{"formula": "hexagonal La4NS3Cl3", "sg": "P63mc", "xc": "r²SCAN", "rigidity modulus [GPa]": 22.1, "Young's modulus of elasticity [GPa]": 59.1, "Poisson's ratio": 0.34, "ρ_calc [g cm⁻³]": 4.71, "bulk modulus (K) [GPa]": 59.9, "A^U": 0.39}
{"formula": "CsCl-type NdTl", "xc": "r²SCAN", "rigidity modulus [GPa]": 18.8, "Young's modulus of elasticity [GPa]": 50.9, "Poisson's ratio": 0.35, "ρ_calc [g cm⁻³]": 9.87, "bulk modulus (K) [GPa]": 58.0, "A^U": 3.1}
{"formula": "rhombohedral La8NTe3S3", "sg": "R-3m", "xc": "r2SCAN+rVV10", "rigidity modulus [GPa]": 33.9, "Young's modulus of elasticity [GPa]": 86.2, "Poisson's ratio": 0.27, "ρ_calc [g cm⁻³]": 5.89, "bulk modulus (K) [GPa]": 63.1, "A^U": 1.4}
{"formula": "Mg5Zn", "sg": "Cm", "xc": "r²SCAN", "rigidity modulus [GPa]": 19.0, "Young's modulus of elasticity [GPa]": 49.6, "Poisson's ratio": 0.31, "ρ_calc [g cm⁻³]": 2.48, "bulk modulus (K) [GPa]": 43.0, "A^U": 0.92}
{"formula": "rhombohedral rubidium germanium bromide", "sg": "R3m", "xc": "r2SCAN+rVV10", "rigidity modulus [GPa]": 9.2, "Young's modulus of elasticity [GPa]": 22.8, "Poisson's ratio": 0.23, "ρ_calc [g cm⁻³]": 3.93, "bulk modulus (K) [GPa]": 13.7, "A^U": 1.6}
{"formula": "orthorhombic Pd2AgAs", "sg": "Cmcm", "xc": "r²SCAN", "rigidity modulus [GPa]": 27.3, "Young's modulus of elasticity [GPa]": 76.3, "Poisson's ratio": 0.40, "ρ_calc [g cm⁻³]": 10.1, "bulk modulus (K) [GPa]": 119, "A^U": 3.0}
{"formula": "tetragonal TiZnIn2", "sg": "P4/mmm", "xc": "r²SCAN", "rigidity modulus [GPa]": 54.3, "Young's modulus of elasticity [GPa]": 137, "Poisson's ratio": 0.26, "ρ_calc [g cm⁻³]": 7.68, "bulk modulus (K) [GPa]": 94.2, "A^U": 0.01}
{"formula": "hexagonal Hf4GaSnC2", "sg": "P-6m2", "xc": "r²SCAN", "rigidity modulus [GPa]": 106, "Young's modulus of elasticity [GPa]": 258, "Poisson's ratio": 0.21, "ρ_calc [g cm⁻³]": 11.5, "bulk modulus (K) [GPa]": 150, "A^U": 0.01}
{"formula": "tetragonal SrIn2Se4", "sg": "I422", "xc": "r2SCAN+rVV10", "rigidity modulus [GPa]": 19.3, "Young's modulus of elasticity [GPa]": 48.4, "Poisson's ratio": 0.26, "ρ_calc [g cm⁻³]": 5.20, "bulk modulus (K) [GPa]": 32.3, "A^U": 0.48}
{"formula": "orthorhombic ordered Ba0.5Sr0.5Zn2", "sg": "Immm", "xc": "r²SCAN", "rigidity modulus [GPa]": 12.9, "Young's modulus of elasticity [GPa]": 34.4, "Poisson's ratio": 0.34, "ρ_calc [g cm⁻³]": 5.05, "bulk modulus (K) [GPa]": 34.2, "A^U": 0.18}
{"formula": "rhombohedral Rh3Pb2Se2", "sg": "R-3m", "experiment": "density = 10.76 g/cm³ (calculated from X-ray cell)", "xc": "r²SCAN", "rigidity modulus [GPa]": 42.9, "Young's modulus of elasticity [GPa]": 111, "Poisson's ratio": 0.29, "ρ_calc [g cm⁻³]": 10.4, "bulk modulus (K) [GPa]": 88.1, "A^U": 0.13}
{"formula": "trigonal Ba3Zr2TiO9", "sg": "P-3m1", "xc": "r²SCAN", "rigidity modulus [GPa]": 105, "Young's modulus of elasticity [GPa]": 260, "Poisson's ratio": 0.24, "ρ_calc [g cm⁻³]": 6.17, "bulk modulus (K) [GPa]": 168, "A^U": 0.01}
{"formula": "CaSnF6", "sg": "R-3", "xc": "r²SCAN", "rigidity modulus [GPa]": 13.2, "Young's modulus of elasticity [GPa]": 24.1, "Poisson's ratio": -0.09, "ρ_calc [g cm⁻³]": 3.31, "bulk modulus (K) [GPa]": 3.9, "A^U": 8.9}
{"formula": "trigonal Ba3CaTi2O8", "sg": "P-3m1", "xc": "r²SCAN", "rigidity modulus [GPa]": 31.5, "Young's modulus of elasticity [GPa]": 83.3, "Poisson's ratio": 0.32, "ρ_calc [g cm⁻³]": 4.80, "bulk modulus (K) [GPa]": 77.1, "A^U": 1.4}
{"formula": "Zr2Ti2Co", "sg": "C2/m", "xc": "r²SCAN", "rigidity modulus [GPa]": 35.2, "Young's modulus of elasticity [GPa]": 95.1, "Poisson's ratio": 0.35, "ρ_calc [g cm⁻³]": 6.13, "bulk modulus (K) [GPa]": 107, "A^U": 0.55}
{"formula": "La3Sb2S", "sg": "P-3m1", "xc": "r2SCAN+rVV10", "rigidity modulus [GPa]": 36.6, "Young's modulus of elasticity [GPa]": 92.4, "Poisson's ratio": 0.26, "ρ_calc [g cm⁻³]": 6.09, "bulk modulus (K) [GPa]": 64.7, "A^U": 1.5}
{"formula": "HfRuPtZn", "sg": "F-43m", "xc": "r²SCAN", "rigidity modulus [GPa]": 88.0, "Young's modulus of elasticity [GPa]": 231, "Poisson's ratio": 0.31, "ρ_calc [g cm⁻³]": 14.5, "bulk modulus (K) [GPa]": 207, "A^U": 0.29}
{"formula": "CaZnSi", "sg": "P63/mmc", "xc": "r²SCAN", "rigidity modulus [GPa]": 49.5, "Young's modulus of elasticity [GPa]": 117, "Poisson's ratio": 0.18, "ρ_calc [g cm⁻³]": 3.51, "bulk modulus (K) [GPa]": 56.1, "A^U": 0.74}
{"formula": "C6H8F5NS", "sg": "P-1", "xc": "r2SCAN+rVV10", "rigidity modulus [GPa]": 5.7, "Young's modulus of elasticity [GPa]": 14.9, "Poisson's ratio": 0.32, "ρ_calc [g cm⁻³]": 1.80, "bulk modulus (K) [GPa]": 13.6, "A^U": 1.9}
{"formula": "trigonal SiH", "sg": "P-3m1", "xc": "r2SCAN+rVV10", "rigidity modulus [GPa]": 19.9, "Young's modulus of elasticity [GPa]": 47.3, "Poisson's ratio": 0.19, "ρ_calc [g cm⁻³]": 1.49, "bulk modulus (K) [GPa]": 11.8, "A^U": 7.7}
{"formula": "monoclinic TaVO4", "sg": "C2/m", "xc": "r2SCAN+U", "rigidity modulus [GPa]": 66.5, "Young's modulus of elasticity [GPa]": 178, "Poisson's ratio": 0.34, "ρ_calc [g cm⁻³]": 6.40, "bulk modulus (K) [GPa]": 187, "A^U": 0.90}
{"formula": "Sc5RuIn4", "sg": "P4/mmm", "xc": "r²SCAN", "rigidity modulus [GPa]": 31.6, "Young's modulus of elasticity [GPa]": 83.6, "Poisson's ratio": 0.33, "ρ_calc [g cm⁻³]": 6.15, "bulk modulus (K) [GPa]": 78.5, "A^U": 7.0}
{"formula": "tetragonal GaPSe4", "sg": "I-4", "xc": "r2SCAN+rVV10", "rigidity modulus [GPa]": 16.7, "Young's modulus of elasticity [GPa]": 41.3, "Poisson's ratio": 0.24, "ρ_calc [g cm⁻³]": 4.48, "bulk modulus (K) [GPa]": 24.5, "A^U": 2.7}
{"formula": "monoclinic ZnTa2(P2O7)3", "sg": "P21/c", "xc": "r²SCAN", "rigidity modulus [GPa]": 46.8, "Young's modulus of elasticity [GPa]": 101, "Poisson's ratio": 0.08, "ρ_calc [g cm⁻³]": 3.97, "bulk modulus (K) [GPa]": 35.4, "A^U": 0.82}
{"formula": "tetragonal LaRu2SiAs", "sg": "I4mm", "xc": "r²SCAN", "rigidity modulus [GPa]": 83.4, "Young's modulus of elasticity [GPa]": 206, "Poisson's ratio": 0.23, "ρ_calc [g cm⁻³]": 8.10, "bulk modulus (K) [GPa]": 122, "A^U": 0.43}
{"formula": "monoclinic CrPd2Pt8", "sg": "C2/m", "xc": "r²SCAN", "rigidity modulus [GPa]": 73.5, "Young's modulus of elasticity [GPa]": 200, "Poisson's ratio": 0.36, "ρ_calc [g cm⁻³]": 18.3, "bulk modulus (K) [GPa]": 240, "A^U": 0.33}
{"formula": "trigonal K3TmV2O8", "sg": "P-3m1", "xc": "r²SCAN", "rigidity modulus [GPa]": 28.9, "Young's modulus of elasticity [GPa]": 73.2, "Poisson's ratio": 0.26, "ρ_calc [g cm⁻³]": 3.83, "bulk modulus (K) [GPa]": 50.3, "A^U": 1.8}
{"formula": "orthorhombic NbNiPt2", "sg": "Pmmn", "xc": "r²SCAN", "rigidity modulus [GPa]": 94.9, "Young's modulus of elasticity [GPa]": 254, "Poisson's ratio": 0.34, "ρ_calc [g cm⁻³]": 15.5, "bulk modulus (K) [GPa]": 259, "A^U": 0.42}
{"formula": "orthorhombic NiPt6Al", "sg": "Fmmm", "xc": "r²SCAN", "rigidity modulus [GPa]": 59.4, "Young's modulus of elasticity [GPa]": 165, "Poisson's ratio": 0.39, "ρ_calc [g cm⁻³]": 17.9, "bulk modulus (K) [GPa]": 243, "A^U": 4.2}
{"formula": "monoclinic Na2Cr2TiS6", "sg": "C2/m", "xc": "r²SCAN", "rigidity modulus [GPa]": 32.4, "Young's modulus of elasticity [GPa]": 80.2, "Poisson's ratio": 0.24, "ρ_calc [g cm⁻³]": 3.05, "bulk modulus (K) [GPa]": 48.8, "A^U": 1.1}
{"formula": "Sc4Ni2IrZn", "sg": "R-3m", "xc": "r²SCAN", "rigidity modulus [GPa]": 52.3, "Young's modulus of elasticity [GPa]": 136, "Poisson's ratio": 0.31, "ρ_calc [g cm⁻³]": 6.94, "bulk modulus (K) [GPa]": 117, "A^U": 0.02}
{"formula": "NbMn2Ga5", "sg": "I4/mmm", "xc": "r²SCAN", "rigidity modulus [GPa]": 66.3, "Young's modulus of elasticity [GPa]": 166, "Poisson's ratio": 0.25, "ρ_calc [g cm⁻³]": 7.79, "bulk modulus (K) [GPa]": 110, "A^U": 0.35}